Simulation summary

| crystal | symmetry | case | theory | remark | result |
|---|---|---|---|---|---|
| Sn4TeS7 | P3m1 | - | r2SCAN+D3(BJ) | - | lattice constant a 7.429 angstrom; c-axis length 6.147 angstrom; crystallographic density Dx 4.673 g/cm3; mean nearest-neighbour (NN) spacing 2.602 angstrom; shortest bond length from Te to its first coordination sphere 2.851 angstrom; maximum distance from Te to its first-shell neighbors 2.851 angstrom |
| Pt₂Si₃ | P6₃/mmc | uniaxial [112̄0] strain of +1% | DFT (PBEsol) | - | volume 15.8 A^3/atom |
| TiPo | P6₃/mmc | - | N12 | doubtful: the average over energy may be far from the value at the Fermi level itself, and can even change the other way | N(E) within ~0.2 eV of EF 0.877 states/eV per atom |
| Ni₃CoGeSi₃ | R3 | (0001) in-plane biaxial strain of +1.5% | SevenNet-l3i5 (machine-learned potential) | - | E_strain 3.102 meV/atom; mean in-plane stress σ∥ (positive = tensile) 2.804 GPa |
| Hf4Ti2SiGe3 | Amm2 | -1.2% uniaxial strain along [100] | DFT (r2SCAN) | - | lattice constant a 3.693 angstrom; cell length b 9.775 angstrom; c-axis length 9.752 angstrom; crystallographic density Dx 9.960 g/cm3; mean nearest-neighbour (NN) spacing 2.625 angstrom; shortest bond length from Ge to its first coordination sphere 2.523 angstrom |
| GdAgOTe | P4/nmm | - | hybrid DFT (HSE06) | without LO-TO splitting | maximum zone-center phonon frequency (no LO-TO splitting) 446 cm⁻¹ |
| NbSrSe₃ | Pm3̄m | - | TM | - | formation energy -1.11 eV per atom |
| Ni₃CoFe | R3m | under 4 GPa | PBEsol+DMFT | - | calculated bandgap energy 0.00 eV |
| In₃ScS₆ | R32 | ordered R32 structure with 38% unlike-atom pairs | hybrid DFT (HSE06) | - | total-energy difference E − E(ordered R3) -0.043 meV/atom |
| Ta3Nb2CrC6 | P3m1 | - | PET-OMat-S (machine-learned potential) | - | B0 274 GPa |
| HfAg₂MgSe₄ | I4̄ | - | DFT (r2SCAN) | - | formation energy -0.91 eV per atom |
| Y2Hg2In | P4/mbm | -4.5% biaxial strain in the (100) plane | TPSS | - | N(E) within ~0.2 eV of EF 0.700 states/eV per atom |
| Cu₅Ni₄ | I4/mmm | - | DFT (PBEsol) | - | minimum optical phonon frequency ω_min at the Γ point (imaginary modes negative) 164.9 cm⁻¹ |
| Cr₃Ta₅ | P4/mmm | - | DFT (PBEsol) | - | volume 15.2 A^3/atom |
| beta-GaCo | - | under biaxial strain of +1.5% in the (111) plane, other dimensions fixed | WC | - | N(E) within ~0.2 eV of EF 0.743 states/eV per atom; mean carrier speed at the Fermi energy 2.557 10⁵ m/s |
| GaAl | R3̄m | (0001) in-plane biaxial strain of -0.5% | MACE-MPA-0 (machine-learned potential) | - | minimum optical phonon frequency ω_min at the Γ point (imaginary modes negative) 79.77 cm⁻¹ |
| MnHfO₄ | P2₁/c | - | hybrid DFT (HSE06) | - | calculated bandgap energy 2.36 eV |
| TaNb3N4 | Cm | - | MACE-MPA-0 (machine-learned potential) | - | formation energy -0.99 eV per atom |
| RuBaO₄ | I4₁/a | - | LAK | not the ground state | largest local magnetic moment (spin contribution) 1.116 μB |
| LaClAt₂ | R3m | - | HSE06+D3 | - | calculated bandgap energy 2.86 eV |
| InZrCu4 | F-43m | - | mBEEF | - | volume 14.4 A^3/atom |
| RuNb₅Ge₂ | P4̄m2 | - | optB88-vdW | - | calculated bandgap energy 0.00 eV |
| Sn₂Cu₃Au₃ | Pmmm | - | DFT (PBEsol) | - | minimum optical phonon frequency ω_min at the Γ point (imaginary modes negative) 36.16 cm⁻¹ |
| Sn4Zn4S7Se | P3m1 | - | r2SCAN+rVV10 | - | N(E) within ~0.4 eV of EF 0.212 states/eV per atom |